a (10-15) grain boundary in Ru with B in hole 1 and B in hole 2
functional: PET-MAD (a learned potential)
per-defect segregation energy: -1.99 eV
grain boundary energy per unit area: -0.229 J m-2
grain boundary excess volume: 0.425 Å

Al_Si at the a-Ti0.50Si0.50/Si contact (sample 1, plane 3, site 4, neighbours: 1 Ti, 4 Si)
functional: r2SCAN (VASP, relaxed)
energy change on segregation from the bulk: -1.25 eV
change in electron Schottky barrier height: 0.325 eV
V_doped − V_undoped: 2.62 Å3

a Σ5 twist (100) grain boundary in Cu with its roomy atom taken out and its tight atom taken out
functional: PET-MAD (a learned potential)
per-defect segregation energy: -0.472 eV
grain boundary excess volume: 0.600 Å

oxygen on W(110), after 10 L of O2 at 300 K
functional: the mean of r2SCAN and BEEF-vdW
adsorption energy of the last O atoms added: -3.76 eV
average adsorption energy per O atom: -3.97 eV